{"formula": "monoclinic Cd2SnGeP2Sb2", "sg": "C2, monoclinic", "xc": "DFT-r2SCAN", "E_f [eV atom⁻¹]": -0.1}
{"formula": "tetragonal Ba4CuAuAs2", "sg": "P4/mmm, tetragonal", "xc": "DFT (LDA)", "remark": "doubtful: it includes the strain energy of another functional's geometry", "E_f [eV atom⁻¹]": -0.8}